DFT results

Formula & Symmetry & System & expt. & Functional & Remark & Result \\
\hline
Sn$_{3}$CdTe$_{4}$ & P4/mmm & (110) facet, 6.2 Å film & Sn3CdTe4 (rock salt, Fm-3m): optical gap = 0.8 eV (film, direct, optical transmittance) & HSE06 hybrid DFT & doubtful & calculated lowest direct band-gap energy E$_{dir}$ 0.712 eV \\
CsCl-type GaCo & - & point defect Cd$_{\mathrm{Ga}}$, 1 in 16 & - & PET-OMat-S (machine-learned potential) & - & substitution energy E$_{sub}$ 1.44 eV \\
PbNi$_{10}$SiAs$_{2}$ & I4/mmm & - & - & r2SCAN meta-GGA & doubtful: the cell and its end members may not have kept one structure & E$_{mix}$ (ref. Ni$_{5}$PbAs and Ni$_{5}$SiAs, both P4/mmm) 22.58 meV atom⁻¹ \\
Sn$_{3}$Y$_{3}$Ge & Cmcm & - & - & DFT (PBEsol) & - & N(E) within ~0.4 eV of E$_{F}$ 0.407 states/eV per atom \\
NiRu$_{4}$Y$_{5}$ & P4/mmm & (101) facet, 13.2 Å film & - & DFT-LDA & - & electron work function 2.86 eV \\
Cd7S6Se & P1 & Hg substituting for Cd (site 4 of 7), 1 in 14 & - & LAK & doubtful: it includes the strain energy of another functional's geometry & substitution energy E$_{sub}$ 1.78 eV \\
PtTl$_{2}$Cl$_{5}$Br & I4mm & - & - & MACE-MPA-0 (machine-learned potential) & without LO-TO splitting & highest phonon wavenumber at q = 0 (without LO–TO splitting) 327 1/cm \\
TlI$_{3}$ & Pnma & - & - & PET-MAD-S 1.6 (machine-learned potential) & - & volume per atom 40.8 Å^3/atom \\